Computed values

O$_{3}$ on Ru(10$\bar{1}$5) with 1.2 DMBD nm⁻² preadsorbed, 1.69 nm² cell, dmbd: 2,3-dimethylbutadiene / rev-vdW-DF2 (remark: includes a transfer of charge that depends on the cell, and is probably overstated; an adsorbed state may be short-lived; only a state on top of the layer, and a chemisorbed one may have been missed; it may split as it lands) / longest O-O bond length in the adsorbate 1.32 angstrom
gallium zinc oxide (amorphous, 5 Ga per 1 Zn), Ga atom (bonded to 4 O at 1.80 to 1.88 Å), defect-free, quenched sample 6 / r2SCAN with semicore states (remark: such values missed their lab check; a learned potential made the glass) / C_Q (e²qQ/h) of ⁷¹Ga -12.5 MHz
reaction Si$_{3}$H$_{8}$* + F* → SiH$_{3}$SiH$_{2}$SiH$_{2}$* + HF* on Si-terminated ZrSi$_{2}$(021) (axes c < a < b) / r2SCAN+rVV10//rev-vdW-DF2 (remark: the same calculation in rev-vdW-DF2 missed its lab check; an adsorbed state has a lower form, perhaps behind a barrier; a pose with a barely broken bond is lower; the path may rise further; a lower path, on which other bonds change too, may exist; only an estimate, as no saddle converged) / activation barrier with respect to the separately adsorbed reactants 1.05 eV
layered hexagonal AlN alloyed with Be and Ti (16.7% and 16.7% of the cation sublattice, respectively), flat layers imposed, stress-free, one quasi-random Al32Be8Ti8N48 cell / HSE06 on r2SCAN+rVV10 geometries (remark: this method missed its lab check) / theoretical bandgap energy (counting any defect levels) 1.4 eV
orthorhombic Hf0.5Zr0.5O2(100) on amorphous SiO2, O atom (bonded to 2 Hf at 2.08 to 2.17 Å and 1 Zr at 2.12 Å; 2.7 Å from the defect's centre; 1.9 Å into the orthorhombic Hf0.5Zr0.5O2 from the interface) at an O vacancy with added 2 F (charge 0; at the interface) in a stack / HSE (remark: one small model of the interface; the alloy is an ordered stand-in) / ground-state IAO charge of O -0.82 e
(10$\bar{1}$0) face of AlN whose topmost Al atoms each carry one OH and whose topmost N atoms each carry one H, band of the Al-O stretch of OH bonded to Al and Mo (one mode per cell) at the reacting site after the step O-H* + MoO2Cl2 → O-MoO2Cl* + HCl, 0.9 nm² cell / r2SCAN+rVV10 (remark: the product may have lower forms) / harm. freq. 755 1/cm / harmonic freq. (deuterated, H → D) 761 1/cm
Si (space group #194), hexagonal-diamond structure, in tension along [2-1-10], other stresses relaxed / HSE06 on r2SCAN geometries (remark: on a coarse k-mesh that may miss the band edges) / bandgap at the r2SCAN peak stress 0.00 eV
amorphous In-Ga oxide (In:Ga = 1:5), O atom (bonded to 1 In and 2 Ga; 3.22 Å from the defect) at interstitial H (charge -1; as a hydroxyl; nearest metals Ga at 2.5 Å, Ga at 2.5 Å, Ga at 2.6 Å, Ga at 2.6 Å and Ga at 2.9 Å) / HSE06 on r2SCAN geometries (remark: such values missed their lab check; a learned potential made the glass; metals trap two of the electrons, and in HSE06 such forms are almost never as stable as charge +1; includes a lasting rearrangement of the glass) / ¹⁷O quadrupole coupling constant (C_Q) 4.97 MHz
reaction Mo((CH3)3CN)2(N(CH3)2)2* + H* → Mo((CH3)3CN)2(N(CH3)2)* + HN(CH3)2* on Si-terminated Mo5Si3(110) / harmonic transition-state theory on r2SCAN+rVV10//rev-vdW-DF2 (remark: the same calculation in rev-vdW-DF2 missed its lab check on barriers; the saddle is only one stage's, and another may be higher; DFT didn't follow the whole path) / log₁₀(k$_{1}$/s⁻¹), forward step, per site with θ = 1 for each adsorbed reactant, T = 200 °C -3.9 / log₁₀(k$_{1}$/s⁻¹), forward step, per site with θ = 1 for each adsorbed reactant, T = 300 °C -0.9 / log₁₀(k$_{1}$/s⁻¹), forward step, per site with θ = 1 for each adsorbed reactant, T = 400 °C 1.3 / log₁₀(k_−1/s⁻¹), reverse step, per site with θ = 1 for each reacting adsorbate, T = 300 °C -4.3
dissociation of adsorbed AlH(CH$_{3}$)$_{2}$ into adsorbed Al(CH$_{3}$)$_{2}$ and H on the F-covered, Al-terminated Al$_{3}$Ti(110) surface (15.0 F nm⁻²), 1.4 nm² cell / optB88-vdW//rev-vdW-DF2 (remark: the same calculation in rev-vdW-DF2 missed its lab check on clean surfaces' barriers; the surface itself rearranges; an adsorbed state may be short-lived; the layer has a lower arrangement that the search missed; the saddle has no imaginary mode on a rigid slab; may include a further rebuilding of the surface) / E$_{TS}$ − E$_{IS}$, with the adsorbed reactant as initial state 0.19 eV
amorphous In-Ga-Zn oxide (In:Ga:Zn = 1:4:1), O atom (bonded to 2 Ga and 1 Zn at 1.81 to 2.07 Å), defect-free, quenched sample 5 / LAK on r2SCAN geometries (remark: such values missed their lab check; a learned potential made the glass) / ¹⁷O quadrupole coupling constant (C_Q) -4.46 MHz
bare RuAl(110) surface, surface Ru atom (bonded to 6 Al and 4 Ru, and to Mg of the adsorbate; level with the adsorbate-free surface's top heavy atom; one of 2 alike) beside intact adsorbed MgCp2, coverage 1.00 per nm² / RPBE ΔSCF on r2SCAN+rVV10 geometries (remark: its lab check passed, but had no case like this; partly dissociated, with a bond stretched by over 18%; its calibration, in a metal, may not carry over; at best metastable, as a reacted form is lower) / Ru 3d5/2 binding energy (referenced to the Fermi level, calibrated to one measured line) 278.59 eV
indium gallium oxide (amorphous, 3 In per 1 Ga), O atom (bonded to 4 In; 2.83 Å from the defect) at an O vacancy (charge 0; the missing O was bonded to 3 In and 1 Ga; nearest metals In at 1.8 Å, In at 2.0 Å, Ga at 2.1 Å, In at 2.7 Å and Ga at 3.7 Å) / r²SCAN (remark: not checked against measurements; a learned potential made the glass; it may ionize in a larger cell; with the core hole its sign may differ) / initial-state contribution to the O 1s binding energy shift from the average over O atoms in the defect-free film 0.12 eV / O 1s binding energy shift without final-state effects, relative to the same atom in the absence of the defect -0.16 eV
a-InGaZnO$_{4}$, Zn atom (bonded to 4 O; to 3 O without the defect; 2.56 Å from the defect) at interstitial H (charge +1; as a hydroxyl; nearest metals Zn at 2.6 Å, In at 2.6 Å, Ga at 2.6 Å, In at 2.7 Å and Zn at 2.8 Å) / LAK on r2SCAN geometries (remark: such values missed their lab check; a learned potential made the glass; includes a lasting rearrangement of the glass) / ⁶⁷Zn NMR quadrupolar coupling parameter C_Q 19.3 MHz
α-cristobalite SiO$_{2}$(101) surface with 4.9 single silanol groups per nm², band of the O-H stretch of hydrogen-bonded OH bonded to Hf and Si (one mode per cell) at the reacting site before the step O-HfBr3* + H2S → O-HfBr2(SH)* + HBr (earlier: HfBr4 binds at O-H and loses Br as HBr), 1.6 nm² cell / HSE06-D3(BJ) / mean internuclear distance r of the bonds taking part in the stretch 0.972 angstrom
aqueous half-reaction [Ru(NH3)2(H2O)4]⁴⁺ + e⁻ ⇌ [Ru(NH3)2(H2O)4]³⁺ / r2SCAN-D4/SMD//B3LYP-D4 with 12 explicit outer waters (remark: the method's mean absolute error on like measurements is 0.30 V) / standard half-cell reduction potential versus SHE 1.35 V
gas-phase reaction Ga(CH$_{3}$)$_{2}$(OH) + H$_{2}$O → Ga(CH$_{3}$)(OH)$_{2}$ + CH$_{4}$ / transition-state theory with Eckart tunneling on PW6B95-D3(BJ)//ωB97X-D3(BJ) (remark: the same calculation in ωB97M-V missed its lab check on rates) / log10 of the high-pressure-limit rate constant (cm³ molecule⁻¹ s⁻¹) at 100 °C -21.5 / log10 of the high-pressure-limit rate constant (cm³ molecule⁻¹ s⁻¹) at 200 °C -19.9 / log10 of the high-pressure-limit rate constant (cm³ molecule⁻¹ s⁻¹) at 300 °C -18.8 / log10 of the high-pressure-limit rate constant (cm³ molecule⁻¹ s⁻¹) at 400 °C -18.0
Sn_2/ML-MoSe$_{2}$ (ML = monolayer), lowest form found, unreacted with the surface / HSE06+D3(BJ)//r2SCAN+rVV10 (remark: the same calculation in r2SCAN+rVV10 missed its lab check) / average adatom–adatom binding energy per atom of the cluster, isolated-adatom reference (positive = attractive) 0.82 eV / single-atom removal energy, referenced to an isolated adatom on the surface 1.63 eV / E$_{bind}$ per atom, free-atom reference (positive = stable) 2.14 eV
RuSi (space group Pm-3m), in shear on (110) along [1-10], other stresses relaxed / RPBE (remark: past the first instability in r2SCAN) / Cauchy shear stress at 12.2% shear strain 18.0 GPa / Cauchy shear stress at 14% shear strain 18.7 GPa / Cauchy shear stress at 15.1% shear strain 18.7 GPa / Cauchy shear stress at 17.5% shear strain 18.2 GPa
fcc-Ir bicrystal with interstitial C at the asymmetric Σ27 (1 $\bar{4}$ 1)/($\bar{1}$1 $\bar{4}$ 5) interface, 35.4° misorientation, site ranked 2 of 148 from the most stable by a learned potential, 1.06 solute atoms per nm² / r²SCAN (remark: not checked against measurements) / E$_{seg}$ relative to the most stable site in bulk Ir (negative if bound) -2.52 eV
dissociation of adsorbed SiH$_{3}$N(CH$_{3}$)$_{2}$ into adsorbed SiH$_{2}$N(CH$_{3}$)$_{2}$ and H on the I-covered, Si-terminated TaSi$_{2}$(10$\bar{1}$2) surface (6.5 I nm⁻²), 1.53 nm² cell / harmonic transition-state theory on r2SCAN+rVV10//rev-vdW-DF2 (remark: the same calculation in rev-vdW-DF2 missed its lab check on clean surfaces' barriers; the surface itself rearranges; an adsorbed state may be short-lived; it may split as it lands; the search may have missed a lower arrangement of the layer; may be too fast, as any rise to the separated fragments isn't counted) / lg(k$_{fwd}$/s⁻¹) at 200 °C -10.9 / lg(k$_{fwd}$/s⁻¹) at 300 °C -7.4 / lg(k$_{fwd}$/s⁻¹) at 400 °C -4.9
N on O's site near the interface of amorphous HfO2 on amorphous InGaZn4O7, 4.0 Å into the amorphous InGaZn4O7 from interface 2, at a site bonded to 1 Ga + 2 Zn / TASK (remark: one site in one model; not converged with the cell's size; the same calculation in HSE06 missed its lab check) / defect effective U parameter centered on charge state +2 0.52 eV / defect effective U parameter centered on charge state +1 -0.51 eV / defect effective U parameter centered on charge state 0 0.75 eV
amorphous In-Ga oxide (In:Ga = 1:2), Ga atom (bonded to 4 O and 1 H; to 4 O without the defect; 1.79 Å from the defect) at an O vacancy holding one H (charge +1; as H on metal; the missing O was bonded to 1 In and 3 Ga; nearest metals Ga at 1.9 Å, Ga at 1.9 Å, Ga at 2.4 Å, In at 2.7 Å and Ga at 3.2 Å) / r²SCAN (remark: not checked against measurements; a learned potential made the glass; without the cell's charged background, about 0.2 eV higher per unit of positive charge; with the core hole its sign may differ) / initial-state contribution to the Ga 1s binding energy shift from the average over Ga atoms in the defect-free film 0.55 eV / Ga 1s binding energy shift without final-state effects, relative to the same atom in the absence of the defect 0.28 eV
cubic (zinc-blende) ZnS(110) with a 1:1 H$_{2}$S:top-layer Zn ratio, one third of the H$_{2}$S split to SH + H, Cl atom (in Cl4Hf; bonded to Hf, and to Zn of the surface) of reacted HfCl4 (turned into Cl4H2HfS (with H2S from the slab, on S and Zn)), coverage 0.82 per nm² / HSE06 ΔSCF on r2SCAN+rVV10 geometries (remark: not checked against measurements; the surface is metastable, as it has a lower form; other products may be lower) / Cl 2p3/2 binding energy minus that of Cl bonded to Hf in gaseous HfCl$_{4}$ -2.54 eV
hydroxylated β-Ga2O3(010), with 5.8 terminal OH and 5.8 bridging OH per nm², C atom (in C11H25HfN3; bonded to 3 H and N; C-N 1.47 Å) of reacted HfCp(NMe2)3 (turned into C11H25HfN3 (with H2 from the slab, on O)), coverage 0.73 per nm² / r2SCAN ΔSCF on r2SCAN+rVV10 geometries (remark: its lab check passed, but had no case like this; other products may be lower) / C 1s core-level binding energy (CLBE, from the surface's pre-adsorption vacuum level, aligned to one measured peak) 291.72 eV
Mg substituting for Hf at the 180° domain wall on (100) in ferroelectric orthorhombic (Pca2_1) HfO$_{2}$, with the tetragonal pattern kept and the polar layers in register, charge -2, defect at (0, 0, 0) of the non-polar parent's cell, one defect per 51 Å² of wall / HSE06 on r2SCAN+rVV10 geometries (remark: not checked against measurements; the fixed cell favours places midway through a step; uncorrected for its images' field, which can attract the wall) / defect-to-DW binding energy (positive means attraction) 0.015 eV
gas-phase silylation reaction MoO$_{2}$I$_{2}$ + Si$_{2}$Cl$_{6}$ → MoO$_{2}$(SiCl$_{3}$)I + SiCl$_{3}$I / CCSD(T)//ωB97X-D3(BJ) (remark: not checked against measurements; a species has a lower, rearranged form) / 298 K reaction enthalpy 49.9 kJ/mol
indium zinc oxide (amorphous, 1 In per 5 Zn), Zn atom (neighbours O at 1.95, 1.96, 2.05, 2.12 and 2.45 Å; nearest metal Zn at 2.87 Å; 5.66 Å from the defect) at an O vacancy holding one H (charge 0; as H on metal; the missing O was bonded to 3 In; nearest metals In at 2.1 Å, In at 2.2 Å, In at 2.8 Å, In at 3.5 Å and Zn at 3.6 Å) / LAK on r2SCAN geometries (remark: a learned potential made the glass; it may ionize in a larger cell; this form is never the stable one in HSE06) / spin-up minus spin-down s-electron count in the atomic PAW sphere 0.002 electrons / on-site p spin magnetisation within the PAW radius 0.002 electrons / d component of the site-projected spin magnetisation (PAW sphere) 0.002 electrons
V_O with added F near the a-ZrO$_{2}$/a-SiO$_{2}$ interface, 0.3 Å into the amorphous ZrO2 from interface 1 / r²SCAN (remark: one site in one model; a lower structure may be missing; not checked against measurements) / E$_{b}$(F) referenced to F interstitial 4.9 Å inside a-SiO$_{2}$, bound > 0, E$_{F}$ = E$_{V}$ of a-ZrO$_{2}$ 3.42 eV / binding energy (positive if bound) relative to interstitial F 4.9 Å into the amorphous SiO$_{2}$, Fermi level at mid-gap of amorphous ZrO$_{2}$ 3.42 eV
monoclinic HfO$_{2}$, interstitial Cu atom (Cu$_{i}$), charge +1 / HSE06 (partly with r2SCAN force constants) + T-matrix (remark: not checked against measurements; the defect's scattering is probably a little low; a charged defect's resonance can depend on the cell's size; the host's anharmonic force constants fit less well than usual; rough, as an atom is too loosely held to be harmonic) / lowest resonance frequency in phonon scattering from the phase shifts, including broad resonances 1.3 THz
amorphous In-Ga-Zn oxide (In:Ga:Zn = 1:1:4), Zn atom (bonded to 4 O; 3.78 Å from the defect) at an O vacancy holding one H (charge +1; as H on metal; the missing O was bonded to 1 In and 3 Zn; nearest metals Zn at 1.8 Å, Zn at 1.8 Å, Zn at 2.0 Å, In at 2.4 Å and Ga at 3.6 Å) / LAK on r2SCAN geometries (remark: such values missed their lab check; a learned potential made the glass) / ⁶⁷Zn NMR quadrupolar coupling parameter C_Q -22.6 MHz
Ta$_{4}$N$_{5}$ (space group #87), Os solute, rich limits set by the pure elements or spontaneous vacancies, ignoring other compounds / PBEsol on r2SCAN geometries (remark: not checked against measurements) / activation energy for interstitial diffusion at equilibrium under Ta-rich conditions, referenced to the most stable site 5.80 eV / activation energy for interstitial diffusion at equilibrium under N-rich conditions, referenced to the most stable site 6.99 eV